With vdW-DF2, we obtain for neutral v_Co in Co4ZrMg in F-43m (periodic cell with 24 atoms) (remark: doubtful) a total magnetic moment per cell of 12.05 μB.